When a free-standing (001) slab of polar orthorhombic (Pca21) HfO₂ with 2 cation layers (polar along c, added OH⁻/H⁺ ion pairs at 1 per 26 Å² cell, anion on the positive face and cation on the negative) is calculated with r2SCAN+rVV10 (remark: not checked against measurements), the cation interlayer distance d_1,2, counted from the positive polar face is 2.363 Å.

When a free-standing (011) slab of polar orthorhombic (Pca21) ZrO₂ with 8 cation layers (polarization along c, 1 F⁻ adsorbed on the positive surface and 1 O replaced by F on the negative surface per 38 Å² cell) is calculated with r2SCAN+rVV10 (remark: not checked against measurements), the cation interlayer distance d_1,2, counted from the positive polar face is 1.398 Å, the cation interlayer distance d_2,3, counted from the positive polar face is 1.989 Å, the cation interlayer distance d_3,4, counted from the positive polar face is 1.734 Å, the cation interlayer distance d_4,5, counted from the positive polar face is 1.842 Å, the cation interlayer distance d_5,6, counted from the positive polar face is 1.752 Å and the cation interlayer distance d_6,7, counted from the positive polar face is 1.881 Å.

When a free-standing (001) film of 6 cation layers cut from antipolar orthorhombic (Pbca) Hf0.5Zr0.5O2 (indexed on a 10.0 × 5.2 × 5.1 Å cell, Hf and Zr in alternate planes, in-plane lattice relaxed, with areas as cut, bare) is calculated with r2SCAN+rVV10 (remark: not checked against measurements), the cation sublattice layer spacing L1–L2 (L1 at the surface, both faces averaged) is 2.499 Å, the cation sublattice layer spacing L2–L3 (L1 at the surface, both faces averaged) is 2.540 Å and the cation sublattice layer spacing L3–L4 (L1 at the surface, both faces averaged) is 2.535 Å.